Computed values

| Compound | Symmetry | Theory | Result |
|---|---|---|---|
| SrAgGaSn₂ | I-4m2 | r2SCAN | interband part of Im ε(ω) at a photon energy of 0.5 eV 71; interband part of Im ε(ω) at a photon energy of 0.75 eV 32; interband part of Im ε(ω) at a photon energy of 1 eV 19; interband part of Im ε(ω) at a photon energy of 1.25 eV 21; interband part of Im ε(ω) at a photon energy of 1.5 eV 26; interband part of Im ε(ω) at a photon energy of 2 eV 23 |
| CsTiSnBr₆ | C2 | r2SCAN+U+rVV10 | conduction-band effective mass 11.00 m_0 |
| CaAuIn₅ | P4/mmm | r2SCAN | average Bader charge of Ca 1.30 e; average Bader charge of Au -1.11 e; average Bader charge of In -0.04 e |
| Zr₂RhIn | P4/mmm | r2SCAN | d_NN(Zr–Rh) 2.84 angstrom; nearest-neighbour In–In distance 3.09 angstrom |
| Ta₉Nb₂ | C2/m | r2SCAN | partial DOS of Ta 5d states at E_F per eV and Ta atom 1.06; partial DOS of Nb 4d states at E_F per eV and Nb atom 1.05 |
| ThPdAl | P-62m | r2SCAN | worst-axis ρ_0λ 36.6 ×10⁻¹⁶ Ω m² |
| PbIn2Br6 | R3 | r2SCAN+rVV10 | electron effective mass in the ab plane 1.2 m_0; electron effective mass along the c axis 0.52 m_0 |
| CaSbO₃ | R3 | r2SCAN shifted to the HSE06 gap | static refractive index n(0) 2.06; optical dielectric constant 4.25; refractive index at 589 nm 2.13; birefringence in the long-wavelength limit 0.098; birefringence value (Δn) at λ = 589 nm 0.104; Abbe number (ν_d) 19 |
| Ru₆Cu₃Sb₈ | P-3m1 | r2SCAN | g(E_F) 0.47 per eV per atom |
| BaCu₂InS₄ | I-42m | r2SCAN | total magnetic moment per atom 0.07 μB/atom |
| Hf₅Ru₆Ga | Immm | r2SCAN | per-atom electron population of the occupied Ga(4p) states 2.2; gallium 4p band centre (filled states only, Fermi level at zero) -3.36 eV |
| Hf₅Rh₄Cu | P4/mmm | r2SCAN | interband part of Im ε(ω) at a photon energy of 3 eV 7.5; interband part of Im ε(ω) at a photon energy of 5 eV 12 |
| V6FeRu | Pm-3 | r2SCAN | nearest-neighbour V–V distance 2.32 angstrom; d_NN(V–Fe) 2.62 angstrom; d_NN(V–Ru) 2.63 angstrom |
| apatite-type Sr₅(AsO₄)₃Cl | - | r2SCAN | zz component of the As electric-field-gradient tensor in its principal axis system 1.45 ×10²¹ V/m²; asymmetry parameter of the electric field gradient at As 0.64; As NQCC (absolute value) 10.9 MHz; frequency of the uppermost As NQR line 5.82 MHz; zz component of the Cl electric-field-gradient tensor in its principal axis system 2.59 ×10²¹ V/m²; asymmetry parameter of the electric field gradient at Cl 0.00 |
| La₂CuAg | Pmc2₁ | r2SCAN | mean atomic volume 26.8 Å³/atom |
| MgAl₂Se₄ | I-42m | r2SCAN+rVV10 shifted to the HSE06 gap | threshold energy for direct absorption of 1 per micrometer 3.27 eV; calculated absorption onset relative to the band gap 0.15 eV; threshold energy for direct absorption of 10 per micrometer 4.57 eV; absorption coefficient at 589 nm from direct transitions 0.00 per μm; ideal solar conversion efficiency of a 0.5 micron thick PV cell without phonon-assisted absorption 2.2 % |
| BaCaMgF₆ | P-31c | r2SCAN | per-atom electron population of the occupied Ba(5p) states 5.9; centroid of the occupied Ba 5p PDOS (E_VBM = 0) -8.20 eV; per-atom electron population of the occupied F(2p) states 5.8; centroid of the occupied F 2p PDOS (E_VBM = 0) -0.86 eV |
| La2Au4GaAl3 | P-4m2 | r2SCAN | elastic constant C11 164 GPa; elastic constant C12 54.8 GPa; elastic constant C13 86.0 GPa; elastic constant C33 146 GPa; elastic constant C44 47.4 GPa; elastic constant C66 29.5 GPa |
| ordered BaZn₂In₀.₅Ga₁.₅ | P-4m2 | r2SCAN | shear modulus μ 33.6 GPa; Young's modulus of elasticity 82.8 GPa; Poisson ratio 0.23; ρ 6.27 g/cm^3; bulk modulus 51.3 GPa; elastic anisotropy (universal index) 0.36 |
| Ni₃Pd₄Cu₂ | C2/m | r2SCAN | average QTAIM atomic volume of Ni 11.1 Å3; average QTAIM atomic volume of Pd 15.2 Å3; average QTAIM atomic volume of Cu 11.3 Å3 |
| Eu2CuO4 | I4/mmm | r2SCAN shifted to the HSE06 gap | static refractive index n(0) 2.31; optical dielectric constant 5.32; refractive index at 589 nm 2.45; birefringence in the long-wavelength limit 0.353; birefringence value (Δn) at λ = 589 nm 0.462; threshold energy for direct absorption of 1 per micrometer 3.06 eV |
| GaNbO₄ | Pnc2 | r2SCAN | r2SCAN-calculated gap in the absence of spin-orbit effects 3.60 eV |
| Fr₂CeAgI₆ | Fm-3m | HSE06 | calculated band-gap energy 3.79 eV |
| LaMgCuIn | F-43m | r2SCAN | K_0 58 GPa |